Simulation summary

compound	symmetry	functional	formation enthalpy [eV/atom]
CsRbK2Ca4Sb4	No. 107	PET-OMat-S (machine-learned potential)	-0.80